Computed values

According to r²SCAN with HSE06 band edges, Ag on In's site in delafossite AgInO2 (R-3m) (in equilibrium with the phases into which the crystal would decompose) has a formation energy with Fermi level in mid gap of 1.26 eV. At the r²SCAN+rVV10 with HSE06 band edges level, antisite Zn on the Cd sublattice (Zn_Cd) in CdZnTe2 (#8) (site 2a at 0.24 0 0.91, in the growth that favours it most) shows a formation energy with Fermi level in mid gap of -0.01 eV. At the r²SCAN with HSE06 band edges level, a F substitutional on Se (F_Se) in Cu2HgGeSeS3 (#8) (in the growth that favours it most) (remark: further charges may be stable) shows a formation energy with Fermi level in mid gap of 0.82 eV. According to r²SCAN with HSE06 band edges, the Ni interstitial (Ni_i) in hafnium oxide (#29) (in the growth that favours it most) (remark: further charges may be stable) has a formation energy with Fermi level in mid gap of 3.20 eV. At the r²SCAN with HSE06 band edges level, a vacant O site (Va_O) in KBaYSi2O7 (#14) (site 4e at 0.18 0.7 0.76, in the growth that favours it most) (remark: further charges may be stable) shows a formation energy with Fermi level in mid gap of 0.69 eV. According to r²SCAN with HSE06 band edges, N on O's site in Na2Ta4O11 (R-3c) (site 18e at 0.75 0 0.25, in the growth that favours it most) (remark: further charges may be stable) has a formation energy with Fermi level in mid gap of 1.86 eV. According to r²SCAN with HSE06 band edges, interstitial Mo in MoO3 (Pna21) (in the growth that favours it most) (remark: further charges may be stable) has a formation energy with Fermi level in mid gap of -2.75 eV. At the r²SCAN with HSE06 band edges level, a Cl substitutional on O (Cl_O) in Sr3B6O11F2 (#4) (site 2a at 0.05 0.48 0.45, in the growth that favours it most) shows a formation energy with Fermi level in mid gap of 3.57 eV. According to r²SCAN+rVV10 with HSE06 band edges, an O substitutional on I (O_I) in RhTe6I3 (#167) (in equilibrium with the phases into which the crystal would decompose) (remark: further charges may be stable) has a formation energy with Fermi level in mid gap of 1.24 eV. According to r²SCAN with HSE06 band edges, Al on Be's site in CdBeS2 (Pna21) (in the growth that favours it most) (remark: further charges may be stable) has a formation energy with Fermi level in mid gap of -0.29 eV. At the r²SCAN with HSE06 band edges level, the Li interstitial (Li_i) in Ti(SeO3)2 (#14) (in the growth that favours it most) (remark: further charges may be stable) shows a formation energy with Fermi level in mid gap of 0.04 eV. According to r²SCAN+rVV10 with HSE06 band edges, a N substitutional on Se (N_Se) in CsGaSe3 (#14) (site 4e at 0.05 0.68 0.86, in the growth that favours it most) has a formation energy with Fermi level in mid gap of 3.45 eV.